We ran r²SCAN on HfLiSe₂ (space group #164) and found that its a is 3.716 Å, its length of lattice vector c is 6.627 Å, its crystallographic density Dx is 7.195 g/cm^3, its nearest-neighbor distance averaged over all atoms is 2.705 Å and its mean separation ⟨d⟩ between hafnium and its 6 closest neighbors is 2.700 Å. When CdHg₃Se₂Te₂ (space group #160) is calculated with M06-SX, the computed energy band gap is 0.00 eV. We ran HSE06 on CdN₂W (space group #186) (remark: without LO-TO splitting) and found that its highest phonon wavenumber at q = 0 (without LO–TO splitting) is 765 cm^-1. When KHg2GaSe4 (space group I-4) is calculated with GW (G₀W₀@r2SCAN), the computed energy band gap is 0.86 eV.